Computed values

Crystal & Space group & Case & Theory & Remark & Work function [eV] \\
\hline
Ni$_{3}$GeSi(11-20) surface & P-6m2 & 11.4 Å film & DFT-r2SCAN & - & 4.9 \\
HfV$_{2}$P(100) surface & Cmcm & 8.3 Å film & BEEF-vdW & - & 3.8 \\
Ti2PtNi2 & - & (100) film, about 10 Å thick (on the ordered crystal's own axes) & DFT-HSE06 & - & 3.9 \\
ZrTiN & Pmmn & (010) surface, 10.3 Å film & DFT-HSE06 & - & 3.0 \\
Cr$_{3}$CAs(110) surface & Cmcm & 8.4 Å film & DFT-r2SCAN & not the ground state; doubtful & 4.1 \\
LaNiAgSi$_{2}$(100) surface & P4/nmm & 6.3 Å film & HISS & - & 3.9 \\
TaAlB(001) surface & Cmcm & 6.2 Å film & DFT-HSE06 & - & 4.2 \\
Sb$_{3}$Se$_{4}$ & C2/m & ultrathin sheet, 1 layer & r2SCAN+D3(BJ) & - & 4.6 \\
Hf$_{2}$As(10-10) surface & P-62m & 18.7 Å film & HSE12 & - & 4.0 \\
TiAuZn$_{2}$(110) surface & F-43m & 8.8 Å film & DFT-HSE06 & - & 4.5 \\
Y$_{3}$Ni$_{2}$Si$_{2}$(010) surface & Immm & 6.1 Å film & optPBE-vdW & - & 3.9 \\
MgCoGa$_{2}$ & - & (010) slab, about 7 Å thick (on the ordered crystal's own axes), with Al for the outermost Ga & DFT (LDA) & - & 4.3 \\